B3InP3Sb (R3m) was studied in DFT (PBEsol), where its formation energy from the elements equals 0.15 eV atom⁻¹.